ωB97M-V/SMD//B3LYP-D4 with no outer waters run on aqueous [Bi(NO3)2(H2O)4]⁺, distorted dodecahedral, singlet, ligand bound by 4 O; ligand, in any protonation state: nitrate finished: smallest Wiberg bond order of the Bi–O bonds to the ligand = 0.19, highest Bi–O Wiberg bond index to the ligand = 0.20, lowest Bi–OH2 Wiberg bond index = 0.26, largest Bi–water Wiberg bond order = 0.27